Simulation summary

Within PBEsol, Fe in Im3̄m (in shear on (110) along [1-10], other stresses relaxed) (remark: functionals differ widely for this metal) is found to have a shear stress based on instantaneous area at a shear strain γ of 1.4% of 1.08 GPa, a shear stress based on instantaneous area at a shear strain γ of 3.5% of 2.67 GPa, a shear stress based on instantaneous area at a shear strain γ of 7% of 5.17 GPa, a shear stress based on instantaneous area at a shear strain γ of 10.5% of 7.37 GPa, a shear stress based on instantaneous area at a shear strain γ of 14% of 8.81 GPa and a shear stress based on instantaneous area at a shear strain γ of 17.5% of 10.0 GPa.